Calculated properties

| crystal | symmetry | functional | result |
|---|---|---|---|
| K<sub>2</sub>SiAs<sub>2</sub> | Ibam | HSE06 | calculated minimum vertical gap between the valence and conduction bands 2.11 eV; density 2.85 g/cc; energy relative to the most stable decomposition products -116 meV atom⁻¹ |
| Sc<sub>4</sub>AsP<sub>2</sub> | C2/c | r²SCAN | enthalpy of formation -1.4 eV atom⁻¹ |
| BiAuS2 | R-3m | r²SCAN | enthalpy of formation -0.3 eV atom⁻¹ |
| ReCu<sub>3</sub>Ba<sub>4</sub>O<sub>12</sub> | R-3m | r²SCAN | net spin moment 0.0 μB per atom |